Computed values

compound	space group	system	functional	remark	result	experimental value
orthorhombic SrCuScS$_{3}$	Cmcm, #63	-	HSEsol	-	volume 19.4 Å³/atom	-
cubic PaCu	Pm$\bar{3}$m, #221	-	r²SCAN	-	density 12.59 g/cm³; cohesive energy 4.88 eV/atom; states at Fermi level 1.571 per eV per atom	-
orthorhombic Co$_{2}$AsO$_{3}$Cl	Ama2, #40	-	r2SCAN+U	-	computed band gap 3.28 eV	-
tetragonal Ba$_{4}$XeF$_{14}$	I4/m, #87	-	HSE	-	computed band gap 4.16 eV	-
triclinic Sc$_{4}$In$_{2}$TeO$_{12}$	P1, #1	-	r²SCAN	-	net magnetic moment 0.00 μB/atom	-
GdPtCu3Be	P-6m2	-	r²SCAN	-	bulk modulus 135 GPa	-
trigonal TmAgP$_{2}$Se$_{6}$	P$\bar{3}$1c, #163	-	G₀W₀@r2SCAN	4f levels left out	least direct gap by G0W0 from r2SCAN 2.90 eV; excess of the least direct gap over the band gap by G0W0 from r2SCAN 0.11 eV	-
Cu3Ga	Pm-3m	-	r²SCAN	-	shear modulus 44 GPa; Young's modulus 121 GPa	-
orthorhombic K$_{2}$Cu$_{3}$GaTe$_{4}$	C222, #21	-	r²SCAN	-	formation energy -0.54 eV/atom	-
LiNiO2	C2/m	-	r2SCAN+U	-	bulk modulus 136 GPa	-
LiSr2Mn2Sb4	P4mm	-	r²SCAN	-	largest atomic moment 4.16 μB; magnetisation 0.00 T; size of the spin polarisation at Fermi level 0.0 %; lead of parallel spins over the best other order -221 meV per magnetic atom	-
monoclinic LiCuNbO$_{4}$	C2/c, #15	-	r2SCAN+D4	-	largest atomic moment 0.66 μB; magnetisation 0.00 T; lead of parallel spins over the best other order -4 meV per magnetic atom	-
cubic Cr$_{6}$ZnSi	Pm$\bar{3}$, #200	-	r²SCAN	-	formation energy 0.05 eV/atom	-
tetragonal TaBO$_{4}$ (tantalum orthoborate)	I4$_{1}$/a, #88	-	r²SCAN	-	bulk modulus 320 GPa	-
hexagonal ZnWN$_{2}$	P6$_{3}$/mmc, #194	-	r²SCAN	-	volume 9.8 Å³/atom	-
trigonal K$_{2}$Ra$_{2}$V$_{3}$F$_{12}$	P3m1, #156	-	r2SCAN+rVV10	-	formation energy -3.41 eV/atom	-
triclinic TlLuHgSe$_{3}$	P$\bar{1}$, #2	-	rev-vdW-DF2	-	energy above competing phases 23 meV/atom	-
rhombohedral Sc$_{3}$B$_{2}$H$_{4}$	R$\bar{3}$m, #166	-	GGA-PBE	-	density 3.20 g/cm³; energy above competing phases 44 meV/atom; cohesive energy 4.46 eV/atom; states at Fermi level 0.26 per eV per atom	-
monoclinic CuVF$_{8}$	C2/m, #12	-	r2SCAN+U	-	density 3.13 g/cm³; energy above competing phases 15 meV/atom	-
Ti2Al3C4	P63/mmc	-	r²SCAN	-	density 3.86 g/cm³; energy above competing phases 34 meV/atom; cohesive energy 6.14 eV/atom; states at Fermi level 0.14 per eV per atom	-
orthorhombic LiMnPO$_{4}$ (lithium manganese(II) phosphate)	Pna2$_{1}$, #33	-	HSE	-	net magnetic moment 0.00 μB/atom	-
orthorhombic PtGeTe	Pca2$_{1}$, #29	-	r²SCAN	-	density 10.48 g/cm³; energy above competing phases 14 meV/atom; cohesive energy 4.43 eV/atom	-
monoclinic Pb$_{7}$S$_{2}$Br$_{10}$	Pm, #6	no spin	GGA-PBE	-	computed band gap 2.17 eV	Pb7S2Br10 (Th7S13 type, P63/m): optical gap = 2.0 eV (approximate value, reflection spectra)
trigonal CsAu$_{3}$S$_{2}$	P$\bar{3}$m1, #164	-	r²SCAN	-	density 7.26 g/cm³; energy above competing phases -35 meV/atom; cohesive energy 3.38 eV/atom	-